{"compound": "cassiterite (SnO2)", "system": "vanadium dopant on a Sn site, charge 0, spin 1/2, about D2h symmetry, nucleus: Sn with 6 O at 2.05 to 2.10 Å, 3.69 Å from the atom with the most spin, mean of 4 alike", "method": "HSE06 hybrid DFT", "remark": "the isotropic part lacks core polarization", "smallest-magnitude principal value of the ¹¹⁹Sn hyperfine tensor [MHz]": -16.4, "¹¹⁹Sn HFC tensor principal value (second largest in magnitude) [MHz]": -16.5, "tin-119 hyperfine tensor eigenvalue with the largest absolute value [MHz]": -18.0}